Calculations on NbSi<sub>2</sub> [Cmcm] (ε<sub>biax</sub> = +2.4% in the (001) plane) with r2SCAN yield a lattice constant a of 3.626 Å, a lattice constant b of 14.60 Å, a lattice constant c of 3.519 Å, a density of 5.313 g/cm³, a mean distance to the nearest neighbour of 2.533 Å and a shortest distance from Nb to its first shell of neighbours of 2.653 Å. As measured, unstrained NbSi2 (P6222) has a density of 5.69 g/cm³. Calculations on RbRhS<sub>2</sub> [R-3m] with LDA yield a lowest optical phonon at the zone centre (negative if imaginary) of 89.64 cm⁻¹. Calculations on TiMnTe<sub>4</sub> [P-3m1] (at 2 GPa) with HSE06 yield a calculated band gap of 0.00 eV. With PBEsol, we obtain for NbIrCo2 [P4/mmm] (+0.8% biaxial strain in the (110) plane) a resistivity at 300 K of 12.3 μΩ cm.